First-principles data

r2SCAN gives Mo₃GaC₂ (P6̄m2, hexagonal) a mean atomic volume of 12.1 Å3/atom.